Computed values

- breaking of the Si-O bond in Si(OH)F2-OH with HF2⁻ as the aqueous etching species, plus 3 explicit H2O, etchant conc. 1 M, proceeding associatively: DLPNO-CCSD(T)/CBS//B3LYP-D4 plus ωB97M-V/SMD solvation (remark: this method missed its lab check) Gibbs energy barrier at 25 °C (largest rise from the reactants or any minimum reached first) 29.3 kJ/mol, log10 of the Eyring rate per bond in s⁻¹ (25 °C, 1 mol/L of etchant) 7.7